Simulation summary

Calculations on KCa4AsO3 in P-6m2 with GGA-PBE yield an electron band mass of 0.38 m₀.